Computed values

## aqueous Si(OH)3-SiH2SiH3, before any attack on the bond shown by the dash
ωB97M-V/SMD//B3LYP-D4 results
Si(central)–Si(leaving) Wiberg index: 0.89
IAO atomic charge at the Si centre: 1.58 e
IAO partial charge of the leaving silicon atom: 0.10 e
E(HOMO): -9.724 eV
LUMO level (possibly a diffuse orbital): 0.733 eV

## AlN:S (P6_3mc, N_S = 6.7×10²⁰ cm⁻³, substitutional on 1.39% of the N sublattice), neutral-dopant supercell, cell held at the pristine r2SCAN lattice, mirror-only site symmetry, spin-orbit coupling omitted
r²SCAN results
remark: not checked against measurements
conduction-band velocity normalised to the undoped value, after correction for supercell folding, at the energy to which one electron per dopant would fill the band: 0.94
spectral weight retained by the unfolded CB at the energy that one electron per dopant would fill it to: 87 %
relative S weight in conduction-band states at the one-electron-per-dopant filling level: 1.3 %
projected weight of the undoped conduction band on the atom to be replaced, at the level one electron per dopant would reach: 0.7 %

## amorphous indium gallium oxide with an atomic In:Ga ratio of 2:1, Ga atom (bonded to 4 O; 3.46 Å from the defect) at interstitial H (charge -1; as H on metal; nearest metals In at 1.8 Å, In at 2.3 Å, Ga at 2.5 Å, In at 3.2 Å and Ga at 3.5 Å)
LAK on r2SCAN geometries results
remark: such values missed their lab check; a learned potential made the glass; usually not the lowest form at this charge
⁷¹Ga quadrupolar coupling constant C_Q: -17.4 MHz

## Al8SbAs7 in F-43m, No. 216, La_{Al}, ordered-alloy host, Wyckoff position 16e, coordinated by 4 As atoms (mean bond length 2.48 Å), growth limit most favourable to the defect, Δμ(La) = -2.5 eV, Δμ(Al) = 0 eV vs. the elemental phases
r2SCAN with HSE06 band edges results
remark: a lower state may be missing; not converged with the cell's size; the defect may not keep this charge in a larger cell; not checked against measurements
E_f(q = +1, EF = E_VBM): 2.44 eV

## ZrN in Fm-3m, Si on N's site at the coherent twin boundary through the cations on (111)
RPBE on r2SCAN geometries results
remark: not checked against measurements; the reference site may not be converged
segregation energy at the site closest to the fault plane (negative = bound): -0.410 eV

## polar orthorhombic (Pca21) HfO2 with Tm on 6.25% of the cation sites and compensating vacancies on 1.56% of the O sites, stress-free, one quasi-random Hf30Tm2O63 cell
r²SCAN results
average clamped static dielectric constant: 21.5
εaa(0) at fixed strain, a being the long axis: 19.0
ε22(0), electronic plus ionic, at fixed strain: 23.0
static dielectric tensor component ε33 at fixed strain, with 3 along the polar axis c: 22.5

## c-Si, Ge_{Si}–N_{Si}, net magnetization 1 μB (q = 0), 0 μB (q = -1)
DD-r2SCAN results
remark: such values missed their lab check
PL band width W(0 K) for hole capture by the -1 state: 0.18 eV

## clean Mo(110), C atom (bonded to 3 H and N; one of 4 alike) of intact adsorbed SiMe2(NMe2)2, surface coverage 0.89 nm⁻²
r2SCAN ΔSCF on r2SCAN+rVV10 geometries results
remark: not checked against measurements; at best metastable, as a reacted form is lower
vacuum-referenced C 1s binding-energy shift (work function of the adsorbate-free surface added) vs. gas-phase SiMe2(NMe2)2 (C bonded to 3 H and N): -0.32 eV

## free-standing (111) slab of polar orthorhombic (Pca21) HfO2 with 10 cation layers, c as polar axis, positive polar surface functionalized with OH⁻ and negative one with H⁺, areal density 1 per 45 Å² each
r2SCAN+rVV10 results
remark: not checked against measurements; sensitive to the arrangement of H; the k-mesh can miss a band edge
electron affinity from the bulk CBM at the positive polar surface: 2.22 eV
electron affinity χ of the negatively poled surface, referenced to the bulk conduction band minimum: 1.37 eV

## gas-phase oxidative addition IrCp(CO) + GeH4 → IrH(GeH3)Cp(CO)
ωB97M-V//ωB97X-D3(BJ) results
remark: this method missed its lab check on transition metals' reaction enthalpies; strong spin-orbit coupling is left out
enthalpy of reaction at 298 K: -289.4 kJ/mol
ΔG of reaction at 100 °C and 1 bar: -230.1 kJ/mol
ΔG of reaction at 200 °C and 1 bar: -213.7 kJ/mol
ΔG of reaction at 300 °C and 1 bar: -197.4 kJ/mol
ΔG of reaction at 400 °C and 1 bar: -181.2 kJ/mol

## a single Ta adatom at an A step (with a square microfacet) of Rh(111)
transition-state theory on PBEsol results
remark: the same calculation in r2SCAN+rVV10 missed its lab check on barriers; the adatom is metastable, as it's lower once it enters or rearranges the surface
terrace site-to-site jump frequency per path at 25 °C: 240000 s⁻¹
terrace site-to-site jump frequency per path at 100 °C: 6e+06 s⁻¹
terrace site-to-site jump frequency per path at 250 °C: 2.4e+08 s⁻¹
terrace site-to-site jump frequency per path at 400 °C: 1.9e+09 s⁻¹

## hexagonal La2O3 in P-3m1, No. 164, Al_{La}–Y_{La}, charge -1, spin 1/2, about Cs symmetry, nucleus: Al with 4 O at 1.78 to 1.82 Å, 1 Y at 3.19 Å and 2 La at 3.24 Å, part of the defect, 3.19 Å from the atom with the most spin
r2SCAN on HSE06 geometries results
remark: the isotropic part lacks core polarization
²⁷Al Fermi contact coupling A_iso: 15.7 MHz
²⁷Al anisotropic hyperfine constant b (A∥ = a + 2b): 0.44 MHz

## AlAs (F-43m) with C on 3.12% of the As sites (6.8×10²⁰ cm⁻³), periodic array of neutral dopants, at the undoped r2SCAN lattice, no spin-orbit coupling
TASK on r2SCAN geometries results
remark: not checked against measurements
v_doped/v_undoped (band velocity at the Fermi surface, supercell folding corrected): 0.98
unfolded spectral weight at the Fermi level: 93 %
C-projected weight of the band at EF: 1.1 %
fraction of the band on the replaced host atom prior to doping, at the Fermi surface: 2.6 %

## Q³ α-cristobalite SiO2(101) surface (4.9 SiOH nm⁻²), band of the antisymmetric C-H stretch of CH3 bonded to Si (4 modes per cell) at the reacting site after the step O-H* + SiMe3(NEt2) → O-SiMe2(NEt2)* + CH4, computational cell 1.6 nm² in area
PBEsol results
remark: the product may have lower forms
average interatomic distance in the bonds that stretch: 1.103 Å

## addition reaction WO2Cl2 + H2S → WO(OH)(SH)Cl2 in the gas phase
ωB97X-D3(BJ) results
charge on the tungsten centre in the product by Hirshfeld partitioning: 0.70 e

## a-InGaZnO (In:Ga:Zn = 3:2:1), O atom (bonded to 2 In and 1 Ga; 2.75 Å from the defect) at an O vacancy with one H 2.4 Å away (charge -1; as H on metal; the missing O was bonded to 1 In, 1 Ga and 2 Zn; the metals nearest to the vacant site are In at 1.7 Å, In at 1.9 Å, Ga at 2.5 Å, In at 2.5 Å and In at 3.4 Å)
r²SCAN results
remark: not checked against measurements; a learned potential made the glass; it may ionize in a larger cell; metals trap two of the electrons, and in HSE06 such forms are almost never as stable as charge +1; without the cell's charged background, about 0.2 eV higher per unit of positive charge; with the core hole its sign may differ
O 1s XPS binding energy shift (initial-state approximation) referenced to the mean of all O sites in the defect-free film: 0.30 eV
initial-state O 1s core-level binding energy shift relative to the same atom in the defect-free structure: -0.03 eV